Simulation summary

Ta on the Si site at the Σ11 (113)[1-10] symmetric tilt grain boundary in fluorite CoSi$_2$, one solute atom per 0.94 nm² / r²SCAN (remark: not checked against measurements) / min E$_{seg}$ vs. substitutional solute in bulk CoSi$_2$ (E$_{seg}$ < 0: segregation favored) -0.59 eV
electron-induced dipolar dissociation of gaseous MoBr(CO) into Br⁻ and Mo(CO)⁺ / r²SCAN-D4//ωB97X-D3(BJ) (remark: not checked against measurements) / E$_{th}$ (thermochemical, 0 K) 7.53 eV
a (110) superlattice of perovskite SrTiO3 and CaHfO3, 1 and 1 cation planes in turn, stress-free, space group Ccc2, pseudocubic axes a ≤ b / GGA-PBEsol (remark: not checked against measurements) / unit cell parameter a 3.916 Å / length of lattice vector b 3.916 Å / unit-cell edge length c 4.032 Å / formula-unit volume 61.84 Å³ / average cation–anion–cation bond angle between linked octahedra 153.6 ° / maximum deviation from 90° of the angles between lattice vectors 0.1 °
gaseous Mo(NtBu)⁻, quartet, anion of: (tert-butylimido)molybdenum / ωB97X-D3(BJ) / Mo partial atomic charge (Hirshfeld) -0.45 e / Hirshfeld charge q(NtBu) -0.55 e / Hirshfeld spin population on the Mo atom 2.99 / Hirshfeld ρ$_{spin}$(NtBu) 0.01
interstitial H in amorphous Ga-Zn-O with an Ga/Zn atomic ratio of 1/5, 150-atom sample no. 2 / HSE06 + transition-state theory with r²SCAN prefactors (remark: a learned potential made the glass; the activation energy is too high, to judge by measurements) / log₁₀ D$_{eff}$ (cm² s⁻¹) at 100 °C, accounting for trapping in charge state -1, with the Fermi level at the conduction-band minimum -18.3 / log₁₀ D$_{eff}$ (cm² s⁻¹) at 200 °C, accounting for trapping in charge state -1, with the Fermi level at the conduction-band minimum -14.7 / log₁₀ D$_{eff}$ (cm² s⁻¹) at 300 °C, accounting for trapping in charge state -1, with the Fermi level at the conduction-band minimum -12.4 / log₁₀ D$_{eff}$ (cm² s⁻¹) at 400 °C, accounting for trapping in charge state -1, with the Fermi level at the conduction-band minimum -10.7
IrAl in Pm-3m, N interstitial (N$_\text{i}$) / RPBE + defect scattering theory (remark: not checked against measurements; may not be converged with the cell's size; spin-orbit coupling would change it) / residual resistivity increase per at.% of defects, dilute limit 41.7 μΩ cm per at.%
amorphous Si$_{36}$N$_{22}$C$_{28}$H$_{54}$ (SiCN:H, [H] = 39 at.%), one Ar atom, at one cell's lowest site, centred 2.94 Å from the nearest atom of the undisturbed glass, closest contact Ar to H 2.95 Å / rev-vdW-DF2 on r²SCAN+rVV10 geometries (remark: not checked against measurements; the glass is a bond-switching model) / energy of solution from the gas phase (negative if energetically favourable) -0.27 eV
a free-standing (011) film of 8 cation layers cut from monoclinic (P21/c) ZrO2, bare / r²SCAN+rVV10 (remark: not checked against measurements) / surface excess stress parallel to the cell edge of length 5.13 Å (positive values indicate tension) -1.36 N/m / surface stress in the in-plane direction orthogonal to the 5.13 Å edge of the surface cell (positive values tensile) 2.05 N/m / magnitude of the surface shear stress along the 5.13 Å cell edge 0.26 N/m
monoclinic HfO$_2$(001) film on an amorphous SiO$_2$ substrate, Si atom (bonded to 3 O at 1.58 to 1.65 Å and 1 Si at 2.30 Å; 1.6 Å from the defect's centre; 2.1 Å into the amorphous SiO2 from the interface) at an O vacancy (charge 0; 3.5 Å into the amorphous SiO2 from the interface) in a stack / r²SCAN ΔSCF on HSE06 geometries (remark: atoms' shifts narrowly missed their lab check; one small model of the interface; the frozen core made Si's shifts 12% too large in test molecules) / change in the same atom's Si 2p binding energy on introducing the defect -0.62 eV
B-doped monoclinic Hf$_{0.5}$Zr$_{0.5}$O$_2$ (P21/c) with B on 6.25% of cation sites and charge-compensating vacancies on 1.56% of O sites, stress-free, one quasi-random Hf15Zr15B2O63 cell / HSE06 / tr(ε^S)/3 (static, relative) 17.4 / ε$_{min}$^S (static, smallest principal value) 15.2 / intermediate principal static dielectric constant (strain-clamped) 17.9 / largest principal static relative permittivity ε^S 19.0
gaseous WF4, name: tungsten tetrafluoride / ωB97M-V without VV10//ωB97X-D3(BJ) / molecular dipole moment 0.00 D
gaseous ZrO2, name: zirconium dioxide / binary-encounter-Bethe (BEB) theory on Hartree-Fock orbitals with an ωB97M-V threshold (remark: not checked against measurements; Hartree-Fock's electronic state may differ from DFT's) / total EI cross section (70 eV) 7.98 Å² / total EI cross section (100 eV) 7.98 Å² / total EI cross section (200 eV) 6.65 Å² / total EI cross section (500 eV) 4.07 Å² / total EI cross section (1000 eV) 2.51 Å²